At the HSE06 (partly with r2SCAN force constants) + T-matrix and Boltzmann transport level, Au replacing In (AuIn) in rhombohedral ZnInGaO<sub>4</sub> (space group R3m, No. 160) (direction-averaged, ordered cell, neutral charge state, n<sub>def</sub> = 1×10^20 cm^-3) (remark: the same calculation in r2SCAN missed its lab check; the real, disordered material conducts heat much less well; probably a little high, from the phonon mesh) shows a suppression of the phonon thermal conductivity at 300 K of 14 % and a 300 K thermal resistivity rise due to defects of 6.8 m K/kW.
At the optB86b-vdW on r2SCAN geometries level, Sn migration by the vacancy mechanism in TaSi2 (space group P6222) (on Si's site, paired with a vacancy of Si, rich limits set by the pure elements or spontaneous vacancies, ignoring other compounds) (remark: the same calculation in r2SCAN missed its lab check; diffusion in real samples may be far faster) shows a Ta-rich activation energy for diffusion via equilibrium vacancies of 1.80 eV and a Si-rich activation energy for diffusion via equilibrium vacancies of 2.48 eV.
At the hybrid DFT (HSE06) level, a complex of F replacing O and F replacing O (FO–FO) in baddeleyite (ZrO<sub>2</sub>) (charge +1, spin 1/2, on the O site with 3 Zr at a mean 2.09 Å and the O site with 3 Zr at a mean 2.09 Å, about C1 symmetry, nucleus: Zr with 7 O at 2.07 to 2.27 Å, 3.28 Å from the atom with the most spin) (remark: hardly checked against measurements for such a metal; the orbital term is left out, and may be large; the isotropic part lacks core polarization) shows a ⁹¹Zr anisotropic hyperfine coupling constant b (A∥ = a + 2b) of -4.33 MHz.
According to hybrid DFT (HSE06), Ba replacing Hf (BaHf) in monoclinic HfO<sub>2</sub> (charge -1, spin 1/2, about C1 symmetry, nucleus: Hf with 7 O at 2.00 to 2.75 Å, 2.75 Å from the atom with the most spin) (remark: this charge is never the stable one) has a spin density integrated over the atom's Voronoi cell of -0.011 electrons, a net p-electron spin within the atom's projector augmented-wave sphere of -0.001 electrons and a d-projected spin magnetization within the atom's PAW sphere of -0.009 electrons.
According to ωB97M-V/SMD//B3LYP-D4, HF<sub>2</sub>⁻-mediated Si–N bond scission in the SiCN model cluster SiF<sub>3</sub>-NHSi(CH<sub>3</sub>)<sub>3</sub> in water (associative pathway, 3 additional explicit waters, etchant concentration 1 mol/L) (remark: this method missed its lab check; the change with temperature is unreliable; ωB97M-V's Si-N barriers are far below those from measured etch rates) has an effective activation Gibbs energy at 80 °C (maximum rise above the lowest preceding minimum, reactants included) of 41.9 kJ/mol and a log₁₀(k<sub>TST</sub>/s⁻¹) per bond (80 °C, [etchant] = 1 M) of 6.7.
At the r2SCAN+rVV10 level, one Cs atom on free-standing monolayer 1H-WS2 with a vacancy of one W and three of its S neighbours (cut from the upper face) (where it lands from above, in a periodic sheet of 77 atoms) shows an energy of the highest occupied state referenced to the atom-side vacuum level of -4.33 eV and a lowest unoccupied molecular orbital (LUMO) energy with respect to the vacuum on the atom's side of the sheet of -3.99 eV.
At the rev-vdW-DF2 level, scission of surface-bound CH<sub>2</sub>OH into surface-bound CH<sub>2</sub> and OH on Ir(100) (remark: this method missed its lab check) shows an intrinsic activation energy of the surface step, from the adsorbed reactant of 0.64 eV.
At the r2SCAN+rVV10 level, the etch step (*Ge)2GeBr2 + Br(g) → (*Ge)GeBr3 + *Ge• (Br• breaking the Ge-Ge back bond; once the site has reacted with 1 Br2) on Ge(100)-(2×1) surface with every surface dimer terminated by one Br per atom (surface unit cell of 1.28 nm²) (remark: this method missed its lab check on barriers; includes the strain of a crowded layer; its electronic state is in doubt; one ligand starts as a bridge to another atom; other bonds change too; semilocal DFT tends to lower or remove radicals' barriers) shows an activation energy from the adsorbed state of 0.36 eV, an E<sub>TS</sub> − E<sub>intermediate</sub> for the reverse step of 1.33 eV and an effective barrier, defined as the largest rise from any state to a later state of 0.78 eV.
According to DFT (r2SCAN), an O atom (bonded to 1 Ga and 2 Zn; 3.64 Å from the defect) at an O vacancy (charge +2; the missing O was bonded to 1 Ga and 2 Zn; nearest metals Ga at 1.9 Å, Zn at 2.6 Å, Zn at 3.0 Å, Ga at 3.0 Å and Zn at 3.6 Å) in a-GaZnO (Ga:Zn = 1:2) (remark: such values missed their lab check; a learned potential made the glass) has a ¹⁷O quadrupole coupling constant (C_Q) of 5.05 MHz and an EFG tensor asymmetry of 0.60.
At the optB88-vdW//rev-vdW-DF2 level, the reaction Al(CH<sub>3</sub>CH(CH<sub>2</sub>)CH<sub>3</sub>)3* + CuCl* → Al(CH<sub>3</sub>CH(CH<sub>2</sub>)CH<sub>3</sub>)3Cl* + Cu* on Al/Cu-terminated θ-CuAl<sub>2</sub>(101) (remark: this method puts whole depositions too far uphill) shows a reaction energy with each species adsorbed separately of -0.02 eV.
At the r2SCAN+rVV10 level, one Ne atom in MgAl<sub>2</sub>O<sub>4</sub> with an amorphous structure (at one cell's bottleneck, in a ring of 5 Al, 1 Mg and 6 O atoms, centred 1.8 Å from the nearest atom of the undisturbed glass, closest contact Ne to Mg 2.08 Å, at the transition state) (remark: a learned potential made the glass) shows a net charge on the Ne atom by Bader partitioning of -0.07 e, a greatest distance moved by any atom of the glass of 0.32 angstrom and a glass deformation energy E<sub>def</sub> of 0.57 eV.
At the ωB97M-V/C-PCM//B3LYP-D4 level, the aqueous cleavage of the Si-As bond of SiF3-AsH2 (a cluster model of arsenic-doped silicon) by HF (3 further explicit waters, etchant at 1 mol/L, associative path) (remark: this method missed its lab check; in ωB97M-V/SMD it lies below a neighboring minimum, so is no barrier from that side) shows a Gibbs energy of activation for TS1 measured from the separated reactants (Si-F formation and H transfer, 25 °C) of 38.6 kJ/mol.
According to HSE06 on r2SCAN geometries, an O atom (neighbours Ga at 1.80 Å (which has 4 O), Ga at 1.98 Å (5 O), In at 2.19 Å (4 O); 2.37 Å from the defect) at an O vacancy with one H 2.8 Å away (charge 0; as H on metal; the missing O was bonded to 1 In and 2 Ga; the metals nearest to the vacant site are Ga at 2.1 Å, In at 2.2 Å, Ga at 2.6 Å, In at 2.8 Å and Ga at 3.2 Å) in amorphous In-Ga oxide (In:Ga = 1:5) (remark: not checked against measurements; a learned potential made the glass; this form is never the stable one in HSE06) has a contact hyperfine parameter for O-17 of -37.5 MHz, an oxygen-17 principal hyperfine parameter A of smallest magnitude of -25.1 MHz, a ¹⁷O HFC tensor principal value of intermediate magnitude of -25.2 MHz and a ¹⁷O hyperfine tensor eigenvalue of greatest magnitude of -62.2 MHz.
At the PBEsol ΔSCF on r2SCAN+rVV10 geometries level, a C atom (bonded to 3 H and C; one of 3 alike) of intact adsorbed (2,4-dimethylpentadienyl)(ethylcyclopentadienyl)ruthenium on uncovered (110) face of tungsten (at a coverage of 0.88/nm²) (remark: not checked against measurements; partly dissociated, with a bond stretched by over 18%) shows a core-level C 1s binding-energy shift (relative to C bonded to 3 H and C in gaseous Ru(EtCp)(dmpd), C-C 1.50 Å, after adding the adsorbate-free surface's work function) of -0.37 eV.
According to B2GP-PLYP-D3(BJ)//ωB97X-D3(BJ), the gas-phase dissociation TeMePh → TeMe + Ph (remark: not checked against measurements) has an energy required to break the bond at T = 0 K of 2.73 eV.
According to CCSD(T)//ωB97X-D3(BJ), the exchange reaction MoH(O)<sub>2</sub>Br(g) + SiH<sub>4</sub>(g) → MoH<sub>2</sub>(O)<sub>2</sub>(g) + SiH<sub>3</sub>Br(g) (remark: not checked against measurements) has a heat of reaction ΔH at 298 K of 78.0 kJ/mol.
At the rev-vdW-DF2 level, SiH3SiH2 adsorbed on Ni-terminated δ-Ni2Si(100) (axes b < a < c) precovered with 22.9 Ni per nm² (1.05 nm² surface supercell) (remark: this method missed its lab check on clean surfaces; a pose with a barely broken bond is lower; an adsorbed state may be short-lived; a bond is so stretched that an adsorbate may be little more than its pieces) shows a shift in adsorption energy vs. the clean surface (positive if weaker) of -0.15 eV.
At the hybrid DFT (HSE06) level, a complex of Ge replacing Al and N replacing O (GeAl–NO) in sapphire (Al<sub>2</sub>O<sub>3</sub>) (lowest-energy configuration for each charge state) (remark: the supercell may bias an open shell's anisotropy; not checked against measurements) shows a change in defect formation energy at -1.5% volumetric strain under hydrostatic deformation, charge state +1, Fermi level at the VBM of 94 meV, a change in defect formation energy at +1.5% volumetric strain under hydrostatic deformation, charge state +1, Fermi level at the VBM of -91 meV, a ΔE<sub>form</sub> (-2% biaxial strain, (001) plane, q = +1, E<sub>F</sub> at VBM) of 277 meV, a ΔE<sub>form</sub> (+2% biaxial strain, (001) plane, q = +1, E<sub>F</sub> at VBM) of -62 meV, a strain-induced shift in formation energy for the lowest-energy defect orientation, uniaxial stress along [100], -1% strain, q = +1, E<sub>F</sub> = E<sub>VBM</sub> of 38 meV and a strain-induced shift in formation energy for the lowest-energy defect orientation, uniaxial stress along [100], +1% strain, q = +1, E<sub>F</sub> = E<sub>VBM</sub> of -30 meV.
According to r2SCAN on r2SCAN+rVV10 geometries, an N atom (bonded to 2 C and Hf, and to In of the surface; one of 2 alike) of intact adsorbed Hf(NEtMe)4 on pristine bixbyite-type In<sub>2</sub>O<sub>3</sub>(111) (at a coverage of 0.56/nm²) has a Q<sub>Bader</sub> of N (ground state) of -1.26 e, a final-state Bader charge of N, including the core-hole charge of -1.20 e, an adsorbate Bader electron gain in the core-hole state (overstates charge transfer) of 0.24 and an initial-state ΔBE(N 1s) range across like atoms (max − min) of 0.13 eV.
According to LC-ωPBE-D3(BJ)/SMD//B3LYP-D4, the aqueous oxidation of the Si-P bond of SiH2(OH)-PH2 (a cluster model of phosphorus-doped silicon) by H2O2 with NH3 (+3 explicit H2O, [preassociated etchant] = 1 M, stepwise oxidation) (remark: this method missed its lab check; the change with temperature is unreliable) has a log10 of the pseudo-first-order Eyring rate constant per bond in s⁻¹ at 80 °C and 1 mol/L preassociated etchant of 0.5.
According to optB88-vdW//rev-vdW-DF2, CH<sub>3</sub>OH(a) → CH<sub>3</sub>(a) + OH(a) on iodine-precovered molybdenum (321) at 6.3 I nm⁻² (1.11 nm² surface supercell) (remark: not checked against measurements) has a reaction energy with each species adsorbed separately of -1.29 eV.
According to r2SCAN+rVV10, a loss peak (mostly the symmetric C-H stretch of CH3 bonded to Si) in the infrared difference spectrum (after less before, reacting groups only, field normal to the surface, 20 cm-1 line width) of the step O-H* + HfCl4 → O-HfCl3* + HCl on α-cristobalite SiO2(101) with 2.4 OSiMe3 and 2.4 OH per nm² (1.6 nm² cell) (remark: not checked against measurements; one of several forms of this termination; the product may have lower forms) has a lost infrared intensity, normalised to one cell and quoted for a single line of matching height of 1.3 km/mol.
At the binary-encounter-Bethe (BEB) theory on G0W0 levels//ωB97X-D3(BJ) level, gaseous IrCl(PF3) (name: chloro(trifluorophosphine)iridium) (remark: not checked against measurements) shows a total EI cross section (10 eV) of 0.0232 Å², a total EI cross section (12 eV) of 0.690 Å², a total EI cross section (15 eV) of 2.54 Å², a total EI cross section (20 eV) of 5.51 Å², a total EI cross section (30 eV) of 10.2 Å² and a total EI cross section (50 eV) of 14.3 Å².
According to r2SCAN with half a core hole, the mean spectrum of 8 random O atoms in a-GaZnO (Ga:Zn = 2:1) (defect-free, melt-quenched sample 1, broadened by 1 eV, energy scale aligned to the experimental peak of ZnO) (remark: such values missed their lab check; a learned potential made the glass) has a rising-edge energy at 0.25 Mb in the O K-edge absorption spectrum of 532.84 eV, a spectral centroid E<sub>c</sub> of the oxygen K-edge absorption in the range 528 to 548 eV of 539.25 eV and a photon energy hν of the single maximum in the O K-edge photoabsorption cross-section of 537.5 eV.